Simulation summary

Q: What does r2SCAN give for V3AsN in Cmcm?
A: The formation energy from the elements is -0.9 eV atom⁻¹.

Q: What does r²SCAN+rVV10 give for CuHg2GaSe4 in I-4?
A: The theoretical density is 7.07 g/cm3, the decomposition energy ΔEd (compound minus competing phases) is 10 meV per atom and the cohesive energy (E_coh) is 2.83 eV atom⁻¹.

Task: estimate the r2SCAN result for defect chalcopyrite CdGa2Se4 in I-4.
Answer: high-frequency dielectric constant ε∞ (r2SCAN) 6.64
Measurements on it find an electronic permittivity of 6.2 (along c).

Q: What does PBEsol give for the (011) surface plane of La₃Si in No. 62?
A: The electron work function is 2.7 eV.